{"compound": "Zr3MoRh2", "space_group": "P4/mmm", "method": "SCAN", "electronic density of states near the Fermi level (within about 0.4 eV) [states/eV per atom]": 0.625}
{"compound": "ScTaO4", "space_group": "Pmn21", "method": "mTASK", "effective mass of electrons [mₑ]": 0.95}
{"compound": "tetragonal Zr2MoRh", "space_group": "P4/mmm", "system": "point defect Zr_Rh^0, 32-atom cell, from the pure elements", "method": "r2SCAN meta-GGA", "E_f [eV]": 2.29}
{"compound": "triclinic ordered In0.5Ga0.5S0.125Se0.875", "space_group": "P1", "system": "point defect Se_i^0, 32-atom cell, from the pure elements", "method": "PET-OMat-S+D3(BJ) (machine-learned potential)", "E_f [eV]": 0.52}
{"compound": "orthorhombic Ca3Zn", "space_group": "Pnma", "system": "(100)-oriented surface, 3.9 Å film", "method": "r2SCAN meta-GGA", "electronic density of states near the Fermi level (within about 0.2 eV) [states/eV per atom]": 0.751}
{"compound": "InAl2P3", "space_group": "Cc", "system": "(010) surface, 11.9 Å film", "method": "WC", "electron affinity (EA) [eV]": 4.12}
{"compound": "tetragonal ordered Sr4As0.5P2.5", "space_group": "I-4", "system": "point defect V_P^0 (site 2 of 2), 28-atom cell", "method": "r2SCAN+SOC", "electronic density of states near the Fermi level (within about 0.4 eV) [states/eV per atom]": 0.500}
{"compound": "tetragonal Zr4AgZn", "space_group": "P4/mmm", "system": "point defect Zn_Zr^0 (13-fold site), 24-atom cell", "method": "r2SCAN meta-GGA", "average outward movement of the atoms coordinating the defect site [Å]": -0.095, "largest host-atom relaxation distance [Å]": 0.324}